First-principles data

At the r²SCAN level, ordered HgGe0.5Si0.5As2 (#42) shows a density of 6.665 g/cm³, a mean nearest-neighbour distance of 2.471 angstrom, a unit-cell parameter a of 8.066 angstrom, a unit cell dimension b of 8.068 angstrom, a cell parameter along the c axis of 12.28 angstrom and a mean Ge-site bond distance (CN = 4) of 2.505 angstrom.
According to MACE-MPA-0 (machine-learned potential), CaMg2CdSe4 (Fmmm) has an E_f of -1.2 eV per atom.
According to r²SCAN, Sc7Ni2Te2 (Imm2) (-3% uniaxial strain along [100]) has a d_max from Ni to its first coordination shell of 3.041 angstrom and a mean transverse normal strain of 0.877 %.
According to rMS-RPBEl, CB4Cl6O (#160) ([0001]–[11-20] shear strain: +1.5%) (remark: doubtful) has a hole eff. mass (directional harmonic avg.) of 4.825 m0.
According to PET-OMat-S (machine-learned potential), Ag2ZnSnS3Te (#8) (Cm ordering, 67% unlike pairs) has an E_f of -0.3 eV per atom.
At the HSE level, Li4CoSn2S7 (#5) shows a density of 3.014 g/cm³, a mean nearest-neighbour distance of 2.367 angstrom, a unit-cell parameter a of 12.64 angstrom, a unit cell dimension b of 5.579 angstrom, a cell parameter along the c axis of 8.632 angstrom and an interaxial angle β in the conventional cell of 97.02 deg.
At the GGA-PBEsol level, BaSc2Te4O12 (P-1) (-2.4% uniaxial strain along [100]) shows a V/N of 16 Å^3/atom.
At the TPSS level, NaRuO3 (P21/m) shows a total magnetic moment per atom of 0.2 μB/atom.
At the r²SCAN level, BeHg6Te7 (#146) (remark: without LO-TO splitting) shows a top zone-centre optical mode of 394 cm⁻¹.
According to BEEF-vdW, C12H12Br2Cl2AuN2 (#2) (+2.4% axial strain along [100] at fixed cross-section) has an electronic density of states near the Fermi level (within about 0.4 eV) of 0.091 states/eV per atom.
At the GGA-PBEsol level, ScPtCoCu (#47) shows a density of 11.04 g/cm³, a mean nearest-neighbour distance of 2.644 angstrom, a unit-cell parameter a of 3.705 angstrom, a unit cell dimension b of 3.774 angstrom, a cell parameter along the c axis of 3.899 angstrom and a mean Co-site bond distance (CN = 12) of 2.682 angstrom.
At the GGA-PBEsol level, beta-manganese monoboride (-0.75% biaxial strain parallel to (010)) shows a total magnetic moment per atom of 0.8 μB/atom. When unstrained MnB (Pnma) is measured, the saturation moment per atom is 0.96 μB.
According to GGA-PBEsol, Nb2PtNiCu2Al2 (#115) has a lowest optical-branch frequency at the BZ center (negative for an imaginary mode) of 35.22 cm⁻¹.
According to GGA-PBEsol, Y4Rh2Co2BC (#139) (-1% [001] uniaxial strain) has a total magnetic moment per atom of 0.0 μB/atom.
According to r²SCAN, Pd6InGe (#69) has a density of 11.05 g/cm³, a mean nearest-neighbour distance of 2.755 angstrom, a unit-cell parameter a of 5.837 angstrom, a unit cell dimension b of 7.513 angstrom, a cell parameter along the c axis of 11.32 angstrom and a mean Pd-site bond distance (CN = 10) of 2.784 angstrom.
At the LAK level, Al4ZrGeSe10 (#38) (remark: doubtful: it includes the strain energy of another functional's geometry) shows an E_f of -0.6 eV per atom.